Simulation summary

With MS0, we obtain for Cr15Sb (I4_1/amd) (far pair) a DOS within ~0.4 eV of EF of 0.776 states/eV per atom.

Calculations on the (010) surface of GeNi2SiTa2 (Pmc2_1) (14.1 Å film) with hybrid DFT (HSE06) (remark: doubtful: it includes the strain energy of another functional's geometry) yield an E_surf of 2.73 J m-2.

Calculations on Mo2Pt2Ta3Ti (I4mm) with EAM (force field) yield a bulk modulus B of 195 GPa.

Calculations on Ta4Te5Se (Pm) with DFT-PBEsol (remark: doubtful: the cells may differ in a second way, such as a distortion that only some of them made, so their differences needn't come from the stated change) yield a mixing enthalpy with respect to P21/m Ta2Se3 and P21/m Ta2Te3 of -15.68 meV atom⁻¹.

With DFT (LDA), we obtain for the (010) surface of V2Ti2O7 (P-1) (5.0 Å film) (remark: doubtful: it includes the strain energy of another functional's geometry) an E_surf of 1.08 J m-2.

Calculations on a Co atom occupying a Pt lattice site (14-fold site) in CaPt3Sc2 (P4/mmm) (1 in 12) with hybrid DFT (HSE06) yield a substitution energy of 2.74 eV.

With DFT (r2SCAN), we obtain for a neutral vacant Br site in Br4MoO (I4) (30-atom cell) a net μ_spin per cell of 1 μB and a largest atomic spin magnetic moment of 0.252 μB.

Calculations on a Li atom occupying a Ca lattice site (6-fold site) in Ca5Ir3O12 (P-62m) (1 in 10) with BLYP (remark: doubtful: it includes the strain energy of another functional's geometry) yield a substitution energy of 3.77 eV.